Formula; Space group; Theory; Result
MgZn3Se2Te2; Pm; DFT (r2SCAN); "density 4.951 g/cm³; mean distance to the nearest neighbour 2.524 Å; lattice constant a 5.935 Å; lattice constant b 4.210 Å; lattice constant c 8.505 Å; β of the conventional cell 90.14 °"
ScBN2; P-6m2; rev-vdW-DF2; "density 3.414 g/cm³; mean distance to the nearest neighbour 1.834 Å; lattice constant a 3.009 Å; lattice constant c 15.60 Å; mean distance from the Sc site to its 3 nearest neighbours 1.900 Å"